DFT results

Crystal	System	Method	WBI of the Bi-Br bond	Smallest Wiberg bond order among the Bi–OH2 bonds	Greatest Bi–Ow Wiberg index among the water ligands
[BiBr(H₂O)₇]²⁺ complex in water	dodecahedral geometry, singlet state	ωB97M-V/SMD//B3LYP-D4 with no outer waters	0.64	0.15	0.24